DFT results

NiRuGeSi [#11], +3% isotropic strain within the (010) plane by DFT (PBE) → lattice constant a 5.765 Å, lattice constant b 3.004 Å, lattice constant c 6.546 Å, density 7.631 g/cm³, mean distance to the nearest neighbour 2.418 Å, shortest distance from Ge to its first shell of neighbours 2.483 Å